Calculated properties

- single Pd atom inserted into an amorphous SiN:H network with 20 at.% H, in the +1 charge state, mean over the most stable site of each cell: DFT (r2SCAN) (remark: this method missed its lab check; the glass is a bond-switching model) distance from Pd to its nearest neighbor 1.93 Å
- TiN/Al<sub>0.67</sub>Sc<sub>0.33</sub>N/TiN stack in short circuit ((0001)-oriented wurtzite film, Ti-terminated (111) electrodes), 8 cation planes thick, ordered alloy with zigzag chains of the rarer cation, rock-salt TiN strained to fit the film, abrupt single-domain model, with Hf in place of all the outermost cations at its top interface: r2SCAN+rVV10 (remark: not checked against measurements; the electrode is strained by up to 5.6%) ferroelectric modulation of the two-interface mean electron barrier (P↑ minus P↓) -0.60 eV, energy of the up-polarized state relative to the down-polarized state -0.82 J/m2, voltage on the top electrode that equalizes the depths of the two ferroelectric wells, to first order 0.37 V
- H in place of one Mo atom 2.4 Å below the Si-terminated hexagonal MoSi2(10-11) surface, H sits at the side of the vacancy, whose formation is included: RPBE on rescaled rev-vdW-DF2 geometries (remark: the same calculation in rev-vdW-DF2 missed its lab check on pure metals) ΔE<sub>sub</sub> for H replacing Mo, gas-phase ½ H<sub>2</sub> and solid Mo references 3.07 eV, E<sub>segr</sub> from a like site at 4.6 Å depth to this site (negative if exothermic) -0.48 eV
- amorphous indium gallium oxide with an atomic In:Ga ratio of 1:5, Ga atom (bonded to 5 O; to 4 O without the defect; 3.87 Å from the defect) at an O vacancy (charge 0; the missing O was bonded to 3 Ga; nearest metals Ga at 1.9 Å, Ga at 2.2 Å, Ga at 2.4 Å, Ga at 2.6 Å and Ga at 3.9 Å): HSE06 on r2SCAN geometries (remark: such values missed their lab check; a learned potential made the glass) ⁷¹Ga C_Q 14.9 MHz
- aqueous-phase hydrolysis of the Ge-O linkage by water in the Ge(OH)<sub>3</sub>-OGe(OH)<sub>3</sub> cluster representing GeO<sub>2</sub>, microsolvated by 2 additional waters, in pure water, associative channel, not the lowest located: ωB97M-V/C-PCM//B3LYP-D4 (remark: this method missed its lab check) effective activation Gibbs energy at 25 °C (maximum rise above the lowest preceding minimum, reactants included) 67.0 kJ/mol
- gas-phase ligand exchange Nb((CH3)3CN)(N(CH3)2)3 + Si2H6 → NbH((CH3)3CN)(N(CH3)2)2 + CH3N(CH3)SiH2SiH3: PW6B95-D3(BJ) on a saddle from the learned potential OrbMol-v2 (remark: not checked against measurements; DFT didn't confirm this saddle) E<sub>el</sub>(TS) − ΣE_el(isolated reactants) for the singlet path 0.3 kJ/mol
- elementary step *Al(CH<sub>3</sub>)<sub>3</sub> + *MoCl<sub>5</sub> → *Al(CH<sub>3</sub>)<sub>3</sub>Cl + *MoCl<sub>4</sub> on the Mo(111) surface: harmonic transition-state theory on r2SCAN+rVV10//rev-vdW-DF2 (remark: the same calculation in rev-vdW-DF2 missed its lab check on barriers; only an estimate, as no saddle converged; further bonds break past the saddle) log10(k<sub>f</sub>/s⁻¹) at 200 °C, per site at unit coverages 2.0, log10(k<sub>f</sub>/s⁻¹) at 300 °C, per site at unit coverages 4.3, log10(k<sub>f</sub>/s⁻¹) at 400 °C, per site at unit coverages 5.9, log10(k<sub>rev</sub>/s⁻¹) at 300 °C, per site at unit coverages 13.1
- (001)Si/Si<sub>4</sub>O<sub>5</sub>N<sub>2</sub> structure, O atom (bonded to 2 Si at 1.61 to 1.64 Å with an angle of 147°; 2.4 Å from the defect's centre; 0.6 Å into the amorphous Si4O5N2 from the interface) at a regular Si-Si bond with added F (charge 0; spin moment 1 μB; 0.9 Å into the Si from the interface) in a stack: HSE06 ΔSCF (remark: atoms' shifts narrowly missed their lab check; one small model of the interface; the mean of any spin-split line; a bond of the stack has broken) O 1s BE shift vs. the same atom without the defect -0.04 eV
- trigonal Ta<sub>2</sub>N in P-31m, #162, substitutional Ir impurity at the Ta site (IrTa): PBEsol on r2SCAN geometries (remark: not checked against measurements) defect formation energy of dissolved Ir, chemical potentials fixed by bulk Ir and bulk Ta 2.77 eV
- aqueous [Sc(C6H5O7)(OH)(H2O)3]⁻, capped trigonal prismatic, singlet, ligand bound by 1 alcohol OH and 2 carboxyl O, protonated at coordinated alcohol O; ligand, in any protonation state: citrate: B3LYP-D4/C-PCM with 12 explicit outer waters mean length of the Sc–O bonds to the ligand's carboxyl donors 2.162 Å, mean Sc–OH(alcohol) bond length 2.273 Å, average Sc–OH bond length 2.044 Å, Sc–water bond distance (avg.) 2.228 Å, n<sub>HB</sub> donated to outer-shell waters 5, hydrogen-bond number N<sub>HB</sub> (donor: outer waters, acceptor: solute) 9
- bare NiAl(110) surface, ordered monolayer of the phosphonic acid C6H7O3P (R-PO(OH)2 → RPO3* + H2, R = phenyl), coverage 4.33 molecules nm⁻², 2 per surface cell: optB88-vdW on rev-vdW-DF2 geometries (remark: not checked against measurements) monolayer formation energy per molecule from the uncoated substrate and the vapor (negative values favorable) -2.88 eV
- amorphous InGaZnO<sub>4</sub> with 6.9 OH/nm², band of the O-H stretch of hydrogen-bonded OH bonded to two Zn (one mode per cell) at the reacting site after the step O-H* + O-WF5* → (O)2WF4* + HF (earlier: WF6 binds at O-H and loses F as HF), cell covering 1.2 square nanometres: r2SCAN+rVV10 (remark: such values missed their lab check in r2SCAN+rVV10; one small patch, and a learned potential made the glass; the product may have lower forms; rough for a hydrogen-bonded group) anharmonic wavenumber estimated from a Morse potential 3406 cm-1
- amorphous SiO2 with 1.4 free OH per nm², etch step (*O)3Si(OH) + H2O(g) → (*O)2Si(OH)2 + *OH (H2O breaking the Si-O back bond, with a neighbouring group of the surface as the proton's relay), at the Si that starts bonded to O at 1.62, O at 1.63, O at 1.65 and O at 1.66 Å, whose 1.63 Å bond breaks, 1.45 nm² cell: r2SCAN+rVV10 (remark: one patch of a glass that a learned potential made; one site of one small amorphous model; the surface is metastable, as it has a lower form) energy of the highest occupied state of the initial slab, referenced to vacuum -8.00 eV, lowest unoccupied level of the slab relative to the vacuum level before reaction -2.21 eV
- gaseous HfI(NMe2)2, name: bis(dimethylamido)iodohafnium: G0W0@ωB97X-D3(BJ)//ωB97X-D3(BJ) (remark: not checked against measurements) binding energy of occupied level 1, counted from the highest, with levels of like energy grouped 6.2 eV, binding energy of occupied level 2, counted from the highest, with levels of like energy grouped 8.6 eV, binding energy of occupied level 3, counted from the highest, with levels of like energy grouped 8.9 eV, binding energy of occupied level 4, counted from the highest, with levels of like energy grouped 9.4 eV, binding energy of occupied level 5, counted from the highest, with levels of like energy grouped 9.5 eV, binding energy of occupied level 6, counted from the highest, with levels of like energy grouped 10.4 eV
- Si substituting for Co at the coincidence interface of B20 CoSi(001) with bcc Ta(110), 1 antisite per 1.15 nm², 6:15 surface-cell coincidence, twist 1°, Ta strain 2.7% and -3.2%: RPBE (remark: not checked against measurements; an idealized interface, with no sites tried inside the Ta; the interface was relaxed in a higher electronic state) energy of the solute at its most stable segregation site minus that on a substitutional site in bulk CoSi -1.86 eV
- trigonal V<sub>2</sub>N in P-31m, #162, substitutional Bi impurity at the vanadium site (Bi<sub>V</sub>): RPBE on r2SCAN geometries (remark: not checked against measurements) defect formation energy of dissolved Bi, chemical potentials fixed by bulk Bi and bulk V 6.36 eV
- the aqueous cleavage of the Si-O bond of Si(OSiH3)(OH)2-OSiH3 (a cluster model of SiO2) by acid hydrolysis with H3O⁺, 2 further explicit waters, etchant at 1 mol/L, associative path: DLPNO-CCSD(T)/CBS//B3LYP-D4 plus ωB97M-V/SMD solvation (remark: this method missed its lab check; the change with temperature is unreliable; probably too high, as the hydronium must stay beside the bond) log10 of the Eyring rate constant per bond (s⁻¹) at 80 °C and 1 M etchant -1.6, log10 of the Eyring rate constant per bond (s⁻¹) at 160 °C and 1 M etchant -0.6
- hydroxylated monoclinic HfO<sub>2</sub>(-111) with terminal and bridging OH densities of 2.3 and 2.3 nm⁻² respectively, band of the Al-C stretch of CH3 bonded to Al (mixed with the skeletal bend at Al bonded to two C and two O; rock of CH3 bonded to Al; one mode per cell) at the reacting site after the step O-H* + AlMe3 → O-AlMe2* + CH4, cell covering 1.3 square nanometres: r2SCAN+rVV10 (remark: not checked against measurements; the product may have lower forms) I<sub>IR</sub> per cell (E ⊥ surface) 1.7 km/mol
- HCOOH(a) → HCOO(a) + H(a) on the Ru(10-15) surface with a preadsorbed oxygen density of 8.9 atoms/nm², 1.35 nm² of surface per periodic cell: harmonic transition-state theory on RPBE//rev-vdW-DF2 (remark: the layer rearranges into a higher form than its reference, and a lower one may exist; the search may have missed a lower arrangement of the layer) log10 of the forward rate coefficient in s⁻¹ at 200 °C 4.2, log10 of the forward rate coefficient in s⁻¹ at 300 °C 5.8, log10 of the forward rate coefficient in s⁻¹ at 400 °C 6.9, log10(k<sub>rev</sub>/s⁻¹) at 300 °C, per site at unit coverages 6.2
- aqueous [Ge(C<sub>4</sub>H<sub>4</sub>O<sub>5</sub>)(OH)<sub>3</sub>]⁻ ion, trigonal bipyramidal, singlet, ligand bound by 1 alcohol O and 1 carboxyl O, protonated at carboxyl O; ligand, in any protonation state: L-malate: B3LYP-D4/C-PCM with no outer waters max. harmonic vib. freq. 3799 cm-1
- Hf adatom on a free-standing 1H-WSe<sub>2</sub> monolayer with a nearest-neighbour Se divacancy in the top layer, as adsorbed, bottom-side approach: r2SCAN+rVV10 (remark: this method missed its lab check) atom height above the monolayer mid-plane -2.41 Å
- reaction NiCp(NO)* + H* → Ni(NO)* + CpH* on Ni/Si-terminated NiSi(111) precovered with 2.6 H per nm², 1.16 nm² of surface per periodic cell: rev-vdW-DF2 (remark: this method missed its lab check on clean surfaces' barriers; the layer rearranges into a higher form than its reference, and a lower one may exist; a lower path, on which other bonds change too, may exist; only an estimate, as no saddle converged; further bonds break past the saddle) activation barrier with respect to the separately adsorbed reactants 1.98 eV
- cubic Al<sub>2</sub>Sc in Fd-3m, #227, self-supporting film (orientation (111), thickness 0.65 nm), 5 atomic planes, Al termination top and bottom, bulk-truncated d<sub>12</sub>(Al–Sc) = 1.64 Å, 300 K, I ∥ [1-21]: PBEsol on rescaled r2SCAN geometries (remark: not checked against measurements; very sensitive to the Fermi level) Sharvin conductance per unit width with E<sub>F</sub> shifted by -0.2 eV 5.31 G₀/nm, Sharvin conductance per unit width with E<sub>F</sub> shifted by -0.1 eV 5.90 G₀/nm, Sharvin conductance per unit width with E<sub>F</sub> shifted by +0.1 eV 2.71 G₀/nm, Sharvin conductance per unit width with E<sub>F</sub> shifted by +0.2 eV 2.64 G₀/nm
- aqueous conversion of [Hf(C3H4O3)(OH)4]²⁻ (distorted octahedral, singlet, ligand bound by 1 alcohol O and 1 carboxyl O) to [Hf(C3H5O3)(OH)5]²⁻ (octahedral, singlet, ligand bound by 1 carboxyl O, protonated at alcohol O), balanced by liquid water; ligand, in any protonation state: L-lactate: LC-ωPBE-D3(BJ)/SMD//B3LYP-D4 with no outer waters (remark: not checked against measurements) standard Gibbs energy difference (products − reactants) at 25 °C 32.2 kJ/mol
- GaP, substitutional Br impurity at the P site (BrP): DD-RSH-CAM most positive thermodynamically stable charge state 2 e, lowest thermodynamically stable charge state 0.00 e
- initially unpassivated 4H-SiC(11-20) with 29.8 nm⁻² adsorbed O, reaction H2O(g) → O(surface) + H2(g), simulation cell with a 1.07 nm² cross-section parallel to the surface: HSE06//r2SCAN+rVV10 (remark: r2SCAN+rVV10 missed its lab check on metals; a rebuilt layer, which a real surface needn't reach) average ΔE of reaction over the coverage range from zero to the present coverage -0.75 eV
- gas-phase conversion of TaCl<sub>5</sub> to TaBrCl<sub>4</sub> via protonolysis by HBr with release of HCl: ωB97X-D3(BJ) S(TS) − S(separated reactants) at 298 K and 1 bar on the singlet spin surface -143.2 J/(mol K), vibrational zero-point component of Δ‡H on the singlet PES referenced to the separated reactants -2.7 kJ/mol
- trigonal Ni<sub>2</sub>Al<sub>3</sub> in P-3m1, #164, substitutional Pt impurity at the Ni site (PtNi), element-rich limits at μ<sub>i</sub> = μ<sub>i</sub>(pure element) or where a vacancy formation energy reaches zero, other compounds neglected: DFT (r2SCAN) (remark: not checked against measurements) solution energy of Pt under Ni-rich conditions, relative to bulk Pt -0.90 eV, solution energy of Pt under Al-rich conditions, relative to bulk Pt -2.50 eV
- BHF<sub>2</sub>(ads) → BF<sub>2</sub>(ads) + H(ads) on the Pt(111) surface: r2SCAN+rVV10//rev-vdW-DF2 (remark: the same calculation in rev-vdW-DF2 missed its lab check; no saddle was found on the path; the top lies below the separated reactants or products) forward barrier on the proposed reaction coordinate, measured from the adsorbed reactant -0.07 eV, apparent barrier along the proposed path, referenced to the gas-phase reactant -0.22 eV
- C on Ga's site with added H near the interface of Si3N4 on the polar faces of GaN, in the GaN, 5.7 Å away from interface 1 with Si<sub>3</sub>N<sub>4</sub>, gallium face (0001): hybrid DFT (HSE06) (remark: one site in one model; not checked against measurements) binding energy of H relative to a free H atom (positive if bound), charge state 0 before and after binding 3.48 eV, binding energy relative to an isolated H atom with the Fermi level at the conduction band minimum of GaN (positive = bound) 3.48 eV
- amorphous indium gallium oxide with an atomic In:Ga ratio of 1:2, O atom (bonded to 3 Ga; 2.59 Å from the defect) at an O vacancy with one H 3.4 Å away (charge +1; as H on metal; the missing O was bonded to 1 In and 3 Ga; the metals nearest to the vacant site are Ga at 1.8 Å, Ga at 2.0 Å, Ga at 2.2 Å, In at 2.7 Å and Ga at 3.3 Å): LAK on r2SCAN geometries (remark: such values missed their lab check; a learned potential made the glass; the sign means little, as η is near 1) electric quadrupole coupling constant C_Q of the O-17 nucleus -4.03 MHz
- 2H-MoSe2 (P63/mmc) with Zr on 4.17% of the Mo sites (6.7×10²⁰ cm⁻³), bulk layered crystal, periodic array of neutral dopants, at the undoped r2SCAN+rVV10 lattice, no spin-orbit coupling: r2SCAN on r2SCAN+rVV10 geometries (remark: not checked against measurements) conduction valley energy at k = K + 0.25(H − K) relative to the CBM in the undoped host 0.179 eV, change in the conduction valley energy at 0.25 of the K→H path relative to the band edge due to doping 0.012 eV, undoped-host depth of the valence-band extremum at K below the valence-band edge 0.323 eV, change on doping in the depth of the valence valley at K below the valence band edge -0.079 eV